Calculated properties

Formula  Space group  Case  Functional  Remark  Result
copper (Cu)  Fm-3m, no. 225  ordered alloy with Zr substituting for 1 of 16 Cu atoms, neutral Cu15Zr cell of symmetry Fmmm  PBEsol  -  average lattice constant a (per host unit cell) 3.635 Å
amorphous Ga2O3  -  O atom (bonded to 3 Ga; 2.77 Å from the defect) at interstitial H (charge +1; as a hydroxyl; nearest metals Ga at 2.4 Å, Ga at 2.5 Å, Ga at 2.7 Å, Ga at 3.0 Å and Ga at 3.5 Å)  HSE06 on r²SCAN geometries  such values missed their lab check; a learned potential made the glass; includes a lasting rearrangement of the glass  nuclear quadrupole coupling constant C_Q of ¹⁷O 4.80 MHz
4H-silicon carbide  P6_3mc, no. 186  substitutional vanadium on the Si site complexed with substitutional Cl on the C site, 4H polytype, charge 0, spin 1, on the quasi-cubic site of C and the quasi-cubic site of Si, about Cs symmetry, nucleus: V with 4 C at 1.98 to 2.46 Å and 1 Cl at 2.35 Å, part of the defect and with the most spin  DD-PBE0 on HSE06 geometries  not checked against measurements  vanadium-51 quadrupolar coupling CQ -4.47 MHz
reaction Ir(MeCp)(chd)* + O* → Ir(cyclo[CH2CHCHCHCHCH])(MeCp)* + OH* on Ir(100)  -  chd: 1,3-cyclohexadiene  harmonic transition-state theory on optB88-vdW//rev-vdW-DF2  the same calculation in rev-vdW-DF2 missed its lab check on barriers; an adsorbate's ring lies on the surface, and has nearly left its metal; DFT didn't follow the whole path  200 °C forward rate constant per site at unit coverages, log10(k/s⁻¹) 6.4; 300 °C forward rate constant per site at unit coverages, log10(k/s⁻¹) 7.4; 400 °C forward rate constant per site at unit coverages, log10(k/s⁻¹) 8.2
gaseous BMe2F  -  name: fluorodimethylborane  binary-encounter-Bethe (BEB) theory on G0W0 levels//ωB97X-D3(BJ)  this method missed its lab check  peak total electron-impact ionisation cross-section 8.94 Å²
HO2⁻ oxidation of the Si-Si bond in SiF3-Si(SiH3)2GeH3, a cluster model of SiGe, in water  -  stepwise oxidation mechanism, 3 additional explicit waters, etchant concentration 1 mol/L  ωB97M-V/C-PCM//B3LYP-D4  this method missed its lab check  maximum Gibbs energy rise from the reactants or any minimum to a later transition state at 25 °C 37.7 kJ/mol; common logarithm of the transition-state theory (TST) rate per bond per second in 1 molar etchant at 25 °C 6.2
the reaction Si2H6* → 2 SiH3* on Ru(10-15) precovered with 2.4 Me-amd per nm²  -  1.69 nm² cell, Me-amd: N,N'-dimethylacetamidinate  harmonic transition-state theory on rev-vdW-DF2  this method missed its lab check on clean surfaces' barriers; an adsorbate has partly split; an adsorbed state may be short-lived; it may split as it lands; the barrier may be far too high, as the path may not begin at the reactant's lowest pose; only an estimate, as no saddle converged  log₁₀ of the forward rate constant kf (s⁻¹) at 200 °C 6.6; log₁₀ of the forward rate constant kf (s⁻¹) at 300 °C 7.7; log₁₀ of the forward rate constant kf (s⁻¹) at 400 °C 8.4
HZO (HfZrO4)  Pc, no. 7  N–La complex (N_O–La_Hf), polar orthorhombic phase, Hf and Zr in alternate (001) planes, charge +1, spin 1/2, on the O site with 2 Hf and 2 Zr at a mean 2.19 Å, about C1 symmetry, nucleus: N with 1 O at 1.36 Å, 1 Hf at 2.15 Å, 1 Zr at 2.15 Å and 1 La at 2.64 Å, part of the defect and with the most spin  HSE06  this charge is never the stable one  Np↑ − Np↓ in the atom's PAW sphere 0.448 electrons
TiAl  P4/mmm  Br migration by the interstitial mechanism, in the fastest direction, along [001], under 1 bar of Br2, as if the solution stayed dilute and no compound formed  RPBE + harmonic transition-state theory on rescaled r²SCAN geometries and vibrations  not checked against measurements; run without spin, though r2SCAN would give the crystal moments  common logarithm of the permeability coefficient in atoms per metre per second at 100 °C -57.8; common logarithm of the permeability coefficient in atoms per metre per second at 400 °C -24.1; common logarithm of the permeability coefficient in atoms per metre per second at 800 °C -8.4
alpha-quartz silica  P3_221, no. 154  H–P complex (H_i–P_Si), net magnetization 1 μB (q = +1), 0 μB (q = 0), metastable geometry for q = 0  HISS  it has rearranged away from the named sites; one charge is never the lowest (negative U); such values missed their lab check  Franck–Condon relaxation energy in charge state +1 after a vertical transition from charge state 0 1.93 eV; Franck–Condon relaxation energy in charge state 0 after a vertical transition from charge state +1 2.17 eV
intermediate of the gas-phase protolysis Ru(dmpd)2 + HI → Ru(dmpd)I + Hdmpd  -  singlet, whose only reacting bonds are the old Ru-C and the new H-C; Hdmpd: 2,4-dimethyl-1,3-pentadiene, dmpd: 2,4-dimethylpentadienyl  ωB97M-V//ωB97X-D3(BJ)  not checked against measurements  H(298 K) − ΣH(free reactants, 298 K) -4.0 kJ/mol
Mg in place of one Ni atom 1.4 Å below the Al-terminated NiAl(100) surface  -  -  BEEF-vdW on rescaled rev-vdW-DF2 geometries  the same calculation in rev-vdW-DF2 missed its lab check on pure metals  solute segregation energy (zero at the corresponding site 4.3 Å deep, negative where this site is more stable) -0.23 eV
zinc-blende gallium arsenide  -  vacancy–Se complex (Vac_As–Se_As), overall spin moment 1 μB when the defect charge is +1, 0 μB when it is 0  r2SCAN  one charge is never the lowest (negative U); other motions may carry the capture; one vibration describes it poorly; from an extrapolated curve; such barriers missed their lab check, and real ones can be far lower  activation barrier for capture of an electron at charge +1, Marcus model 0.13 eV
a-HfO2-coated a-InGa3Zn2O8  -  O atom (bonded to 2 Ga at 1.80 to 1.91 Å and 1 Zn at 1.95 Å; 2.7 Å from the defect's centre; 5.6 Å into the amorphous InGa3Zn2O8 from the other interface) at an O vacancy with added N (charge 0; spin moment 1 μB; 6.4 Å into the amorphous InGa3Zn2O8 from the interface) in a stack  r²SCAN ΔSCF on HSE06 geometries  atoms' shifts narrowly missed their lab check; one small model of the interface; the mean of any spin-split line  O 1s binding energy shift relative to the average inside the defect-free amorphous InGa3Zn2O8 -0.05 eV
rutile tin dioxide  -  substitutional Mo on the Sn site, charge 0, spin 1, about C2h symmetry, nucleus: Sn with 6 O at 2.06 to 2.07 Å, 3.72 Å from the atom with the most spin, mean of 2 alike  PBEsol on HSE06 geometries  not a gapped ground state in this method; the isotropic part lacks core polarization  a_iso(¹¹⁹Sn) -222 MHz; ¹¹⁹Sn dipolar hyperfine coupling T (A∥ = a_iso + 2T) -2.51 MHz
regular As-As bond near the Al2O3/As-terminated In0.5Ga0.5As(001) interface  -  1.2 Å into the In0.5Ga0.5As from interface 1, the upper As-terminated (001) face of In0.5Ga0.5As against Al2O3, total charge 0, reaction: among the atoms of As-As + NH3, a step that breaks As-Al, O-Al and N-H and forms As-H  r²SCAN+rVV10  one path at one site in one model; a more direct path may be much lower; the reactants have a lower arrangement; not checked against measurements  energy barrier from the initial state to the transition state 1.16 eV